First-principles data

| Crystal | Symmetry | Case | Functional | Remark | Result |
|---|---|---|---|---|---|
| fragmentation of adsorbed Mo(CO)5 into Mo(CO)4 and CO adspecies on Si-terminated Mo5Si3(110) | - | - | optB88-vdW//rev-vdW-DF2 | this method puts whole depositions too far uphill; a ligand is bound by another atom than usual | energy of reaction with all species adsorbed separately -0.67 eV |
| the reaction CoH(PF3)4* → Co(PF3)4* + H* on Co/Si-terminated CoSi(100) precovered with 2.6 N(CH3)2 per nm² | - | 1.56 nm² cell | rev-vdW-DF2 | this method missed its lab check on clean surfaces' barriers | E_TS − E(gas-phase reactant) -0.12 eV |
| α-Al2O3 | R-3c | Y on Al's site next to Zr on Al's site, charge 0, spin 1/2, about C3 symmetry, nucleus: Zr with 6 O at 2.05 to 2.16 Å, part of the defect and with the most spin | r2SCAN on HSE06 geometries | not checked against measurements | e²qQ/h (⁹¹Zr) -0.55 MHz |
| Al4Sb3As | P-43m, cubic | H_As, ordered alloy | G₀W₀@r2SCAN + r2SCAN+rVV10 relaxation energies | spin-orbit coupling matters here, and is left out; a charge may not be stable; not converged with the cell's size; not checked against measurements | (0/-) defect level above the top of the valence band 1.29 eV; (-/2-) defect level above the top of the valence band 1.25 eV |
| reaction MoCp(CO)2(NO)* → MoCp(CO)(NO)* + CO* on Mo(321) precovered with 10.8 NH per nm² | - | 1.67 nm² of surface per periodic cell | RPBE//rev-vdW-DF2 | the saddle has no imaginary mode on a rigid slab; an earlier saddle may be higher; it binds differently on the clean surface | change in transition-state energy from the clean surface, with both energies relative to the gas 4.34 eV |
| amorphous gallium zinc oxide with an atomic Ga:Zn ratio of 2:1 | - | Zn atom (bonded to 4 O; to 5 O without the defect; 2.71 Å from the defect) at an O vacancy (charge +2; the missing O was bonded to 2 Ga and 2 Zn; nearest metals Ga at 2.1 Å, Ga at 2.3 Å, Zn at 2.4 Å, Zn at 2.7 Å and Ga at 3.6 Å) | r²SCAN | not checked against measurements; a learned potential made the glass; without the cell's charged background, about 0.2 eV higher per unit of positive charge; with the core hole its sign may differ | initial-state Zn 1s core-level binding energy shift relative to the Zn average in the defect-free film 0.51 eV; defect-induced initial-state shift in the Zn 1s binding energy of the same atom 0.31 eV |
| gaseous Si(CH2Ph)Cl3 | - | name: (benzyl)trichlorosilane | G0W0@ωB97X-D3(BJ)//ωB97X-D3(BJ) | not checked against measurements | ionisation energy of occupied level 19, counted from the highest, degenerate levels grouped 22.3 eV; ionisation energy of occupied level 20, counted from the highest, degenerate levels grouped 23.8 eV; ionisation energy of occupied level 21, counted from the highest, degenerate levels grouped 24.5 eV; ionisation energy of occupied level 22, counted from the highest, degenerate levels grouped 25.3 eV; ionisation energy of occupied level 23, counted from the highest, degenerate levels grouped 26.4 eV; ionisation energy of occupied level 24, counted from the highest, degenerate levels grouped 26.6 eV |
| wurtzite ZnO | - | Ag_Zn-Li_Zn pair, charge 0, spin 1, about Cs symmetry, nucleus: Zn with 4 O at 1.92 to 2.01 Å, 3.34 Å from the atom with the most spin, mean of 2 alike | r2SCAN on HSE06 geometries | the isotropic part lacks core polarization | ⁶⁷Zn Fermi contact parameter a -5.04 MHz; ⁶⁷Zn anisotropic hyperfine constant b (A∥ = a + 2b) -0.71 MHz |
| HF-mediated Ti–O bond scission in the TiO2 model cluster Ti(OH)3-OTi(OH)3 in water | - | 1 additional explicit water molecule(s), 1 M etchant, pathway starting with coordination of the new group to the metal | ωB97M-V/C-PCM//B3LYP-D4 | this method missed its lab check; in ωB97M-V/SMD it lies below a neighboring minimum, so is no barrier from that side; includes the metal's uptake of water; the metal may hold too few waters; forms with a further bridge, which can be much lower, were left out | ΔG‡(TS1) vs. separated reactants (Ti–F formation + H transfer, 25 °C) 6.6 kJ mol⁻¹ |
| bare Cu(100) slab | - | Si atom (bonded to 2 N and 2 C) of intact adsorbed SiMe2(NMe2)2, at a coverage of 0.99/nm² | PBEsol ΔSCF on r2SCAN+rVV10 geometries | not checked against measurements; the hole is probably overscreened in this small cell | core-level Si 2p3/2 binding-energy shift (relative to Si bonded to 2 N and 2 C in gaseous SiMe2(NMe2)2, after adding the adsorbate-free surface's work function) 0.60 eV |
| F/Si(100)-(2×1) with F-Si-Si-F dimers | - | etch step F2(g) → F (on a further Si) + F (on the site's own Sn and its neighbour Si), with the surface's Sn-Si parted (the first reaction of F2 near the Sn-Si back bond of (*Si)2(*SiF)SnF; Sn in place of the reacting Si atom), computational cell spanning 1.18 nm² in the surface plane | r2SCAN+rVV10 | - | Δμ_⊥ per cell (initial surface → adsorbed products, outward positive) -0.03 e Å |
| m-HfO2 | - | Sn_Hf-Li_i pair, M_tot = 0 μ_B at q = +1, M_tot = 1 μ_B at q = 0 | HISS | one charge is never the lowest (negative U); the host also self-traps holes; such values missed their lab check | FWHM at 0 K of the luminescence from hole capture by a centre of charge 0 0.62 eV |
| 2H-MoS2 | P63/mmc, hexagonal | Cl_S-H_i pair, 2H polytype, at the measured lattice, charge -1, Cs symmetry, local vibrational mode: the 3rd highest of 4 | r²SCAN | - | H→D isotope shift of the defect's harmonic vibrational frequency -228.3 cm⁻¹; harmonic H/D frequency ratio with the defect's H replaced by D 1.394 |
| Ru | P63/mmc, hexagonal | unsupported 2.99-nm-thick nanosheet with (0001) faces, made, slab of 14 atomic layers, ordered F adlayer (7.9 atoms/nm²) on the top surface, 300 K, transport along [11-20] | r²SCAN | not checked against measurements | width-normalised ballistic conductance for a chemical potential shift of -0.2 eV 48.9 G₀/nm; width-normalised ballistic conductance for a chemical potential shift of -0.1 eV 50.0 G₀/nm; width-normalised ballistic conductance for a chemical potential shift of +0.1 eV 51.7 G₀/nm; width-normalised ballistic conductance for a chemical potential shift of +0.2 eV 52.0 G₀/nm |
| (10-10) LaCl3 surface | - | reaction La* + 3 Cl* + SMe2(g) → La vacancy + LaCl3(SMe2)(g) at a top La atom (originally bonded to 8 Cl), simulation cell with a 1.96 nm² cross-section parallel to the surface | ωB97M-V//r2SCAN+rVV10 | not checked against measurements | energy change of the overall reaction per etched atom 4.34 eV |
| clean germanium (111) surface with a 2×2 array of adatoms | - | reaction SiF4(g) → SiF3* + F* (dissociative adsorption; SiF3 goes to the Ge rest atom and F to the Ge adatom) at an adatom and the nearest rest atom (bare Ge and bare Ge), cell cross-section 1.66 nm² parallel to the surface | RPBE//r2SCAN+rVV10 | not checked against measurements | adsorption energy before reaction (negative if bound) 0.13 eV; reaction energy relative to the separated reactants 0.41 eV |
| clean In0.5Ga0.5As(110) | - | surface Ga atom (bonded to 3 As, and to O of the adsorbate; 0.6 Å below the adsorbate-free surface's top heavy atom) beside intact adsorbed RuO4, at a coverage of 0.69/nm² | r2SCAN on r2SCAN+rVV10 geometries | the alloy is an ordered stand-in; a bond of the surface opens | initial-state Bader charge of Ga (no core hole) 0.87 e; final-state Bader charge of Ga, including the core-hole charge 0.85 e |
| perovskite SrHfO3 with 1 Bi and 1 K for Sr per 8 formula units | - | Pm-symmetry configuration, lowest in energy of those found, stress σ = 0, pseudocubic directions with c ≥ b ≥ a | PBEsol on r2SCAN+rVV10 geometries | not checked against measurements | mean Born dynamical charge of strontium in the a direction 2.45 e; avg. Sr Born effective charge (BEC, bb component) 2.55 e; mean Sr Born charge Z* parallel to the c axis 2.59 e; mean Born dynamical charge of bismuth in the a direction 4.44 e; avg. Bi Born effective charge (BEC, bb component) 4.70 e; mean Bi Born charge Z* parallel to the c axis 4.11 e |
| substitutional V on the W site in amorphous Ta40W35Si25 | - | mean value over the sites sampled | r²SCAN | not checked against measurements; a learned potential made the glass; only 2 sites gave a value; sites were chosen for an easy hop of the host's atom | solute–vacancy binding energy for an adjacent W vacancy (positive = attraction) 0.04 eV |
| cubic Y2O3 | - | Ni_Y, charge 0, spin 1/2, on the Y site with 6 O at a mean 2.28 Å, about Ci symmetry, nucleus: O with 3 Y at 2.20 to 2.25 Å and 1 Ni at 2.33 Å, 2.33 Å from the atom with the most spin, mean of 2 alike | HSE | - | isotropic hyperfine interaction with the oxygen-17 nucleus -34.6 MHz; ¹⁷O anisotropic HFCC A_aniso (A∥ = A_iso + 2A_aniso) -11.4 MHz; ¹⁷O nuclear quadrupole coupling e²Qq/h -2.40 MHz; asymmetry of the EFG tensor 0.03; spin density integrated over the atom's Voronoi cell 0.065 electrons; integrated s spin density inside the atomic PAW sphere 0.004 electrons |
| Hf on Si's site near the interface of monoclinic HfO2(001) on amorphous SiO2 | - | at a depth of 6.3 Å in amorphous SiO2 from interface 2, 4-fold coordinated by O | HISS | one site in one model; shallow levels aren't counted | stable charge across the gap of monoclinic HfO2 0.00 e |
| amorphous indium gallium oxide with an atomic In:Ga ratio of 1:2 | - | pristine structure | HSE06 on r2SCAN geometries | such values missed their lab check; a learned potential made the glass | site-averaged absolute NQCC (C_Q) of O-17, mean across 8 quenched structures 4.67 MHz; mean ¹⁷O QCC magnitude (C_Q, lowest of 8 quenched configurations) 4.47 MHz; site-averaged absolute NQCC (C_Q) of O-17, maximum among 8 quenched structures 5.00 MHz; 1σ scatter of the mean absolute C_Q = e²qQ/h of ¹⁷O over 8 quenched samples 0.18 MHz; mean size of the quadrupole coupling C_Q of ⁷¹Ga, mean over 8 quenched samples 17.6 MHz; mean size of the quadrupole coupling C_Q of ⁷¹Ga, lowest of 8 quenched samples 16.4 MHz |
| hydroxylated m-ZrO2(-111) slab with 4.5 bridge-bonded OH per nm² of surface | - | O atom (bonded to C; accepting an H bond from O; one of 5 alike) of intact adsorbed dicobalt hexacarbonyl tert-butylacetylene, at a coverage of 0.75/nm² | r2SCAN ΔSCF on r2SCAN+rVV10 geometries | its lab check passed, but had no case like this; at best metastable, as a reacted form is lower | initial-state term of ΔE_B(O 1s) relative to the substrate line 3.32 eV |
| amorphous In-Ga oxide (In:Ga = 1:1) | - | O atom (bonded to 4 In; 2.85 Å from the defect) at an O vacancy holding one H (charge -1; as H on metal; the missing O was bonded to 3 In and 1 Ga; nearest metals Ga at 1.9 Å, In at 2.4 Å, In at 2.6 Å, In at 2.7 Å and In at 3.1 Å) | HSE06 on r2SCAN geometries | such values missed their lab check; a learned potential made the glass; it may ionize in a larger cell; metals trap two of the electrons, and in HSE06 such forms are almost never as stable as charge +1; includes a lasting rearrangement of the glass | ¹⁷O C_Q -2.60 MHz |
| P substituting for Mo at the coincidence interface of tetragonal MoSi2(110) with N-terminated WC-type TaN(0001) | - | one solute atom per 0.71 nm², matched at 4:9 surface cells, rotated by 0.1°, TaN strained by 2.8% and 2.5% | r²SCAN | this method missed its lab check; an idealized interface, with no sites tried inside the TaN; the host has moments that may be an artifact; the fracture surfaces are metastable | ΔW_sep per solute atom (Rice-Wang), solute on the TaN fracture surface, negative for embrittlement -2.08 eV; change in work of separation per unit area, solute on the TaN fracture surface -0.47 J/m² |
| BiSbTe3 | P2/m | Pt on Sb's site, an ordered alloy | DD-RSH-CAM | an unsure finite-size correction; spin-orbit coupling matters here, and is left out; less sure for a partly filled d or f shell; this method missed its lab check | (+/-) defect level above the top of the valence band 0.18 eV; (+/-) defect level below the bottom of the conduction band 0.29 eV |
| O vacancy with added 2 H near the interface of HfO2/SiO2 on Si(001) | - | depth 0.1 Å into a-SiO2 above interface 1, the upper Si(001) face | TASK | one site in one model; a metastable level in HSE06; the passivant doesn't stay bonded at the defect; the same calculation in HSE06 missed its lab check | E_t − E_v (+2/+1), Si 0.17 eV |
| gaseous S(OiPr)2 | - | name: diisopropoxosulfur | PBE0-D3(BJ)//ωB97X-D3(BJ) | not checked against measurements | first vertical ionization energy 8.18 eV; adiabatic ionization energy (AIE) 7.50 eV; EA_adiab 0.22 eV; negative-ion vertical detachment energy 2.52 eV |
| trimethylsilylated α-cristobalite SiO2(101) (2.4 OSiMe3/nm², 2.4 OH/nm²) | - | O atom (in a molecule with no bond to the surface; bonded to C; accepting an H bond from O) of intact adsorbed butanal, at a coverage of 0.61/nm² | r2SCAN on r2SCAN+rVV10 geometries | one of several forms of this termination; at best metastable, as a reacted form is lower | initial-state Bader charge of O (no core hole) -1.17 e |
| Cl_O defect in a-In-Ga-O (In/Ga = 3/1) | - | - | HSE | a learned potential made the glass; not checked against measurements; the sites that gave a value needn't be typical; some of the neutral vacancies are shallow in r2SCAN, and may ionise in a larger cell | standard deviation over sites of the Fermi level, counted upwards from the conduction band minimum, at which the ion takes two electrons and parts into a neutral O vacancy and a distant ion (charge +1) 0.25 eV |
| Si–Si bond oxidation by H2O2 in the presence of NH3 in water (SiHF2-SiH3 cluster model of Si) | - | 3 extra waters included explicitly, relative to the preassociated etchant at 1 M, multistep oxidation path | ωB97M-V/SMD//B3LYP-D4 | this method missed its lab check | complexation free energy at 25 °C (reactant complex minus separated reactants) 23.2 kJ mol⁻¹; ΔG‡(TS1) vs. separated reactants (Si–O formation + H transfer, 25 °C) 27.8 kJ mol⁻¹; Gibbs free energy of the intermediate (adduct) relative to the separated reactants at 25 °C -14.6 kJ mol⁻¹; free energy of the second transition state (Si–O bond forming, Si–Si and O–O bonds breaking, hydrogen transfer) with respect to the isolated reactants at 25 °C 17.7 kJ mol⁻¹; ΔG(separated reactants → product complex) at 25 °C -568.4 kJ mol⁻¹ |
| Cl_O defect in a-In-Zn-O (In/Zn = 5/1) | - | O site, first coordination shell in the undefected structure: 3 In at 2.04, 2.07, 2.11 Å | HISS | a learned potential made the glass; not checked against measurements; one site in one model; one of its charges may have a lower form; it settled at another place or with other bonds | (+/-) defect level below the bottom of the conduction band -1.92 eV |